DFT results

When a neutral C vacancy defect (next to 4 Hf and 2 Zr) in ordered Hf0.5Zr0.5C [Pmmn] (32-atom simulation cell) is calculated with PBEsol, the mean outward shift of the defect site's first shell of neighbours is 0.077 Å and the largest shift of a host atom is 0.084 Å.

We ran HSE06@PBE on the α-quartz silicon dioxide(0001) surface [P3221] (slab thickness = 7.3 Å) and found that its ionization energy is 9.80 eV. When SiO2 (amorphous) is measured, the ionisation energy is 9.4 eV.

We ran PBEsol on a neutral Ge vacancy defect (site 2 of 4) in SnGe4Si [Imm2] (30-atom simulation cell) and found that its mean outward shift of the defect site's first shell of neighbours is -0.379 Å and its largest shift of a host atom is 0.445 Å.

We ran PBEsol on Cs2SnBrCl5 [I4mm] and found that its static dielectric constant is 6.4.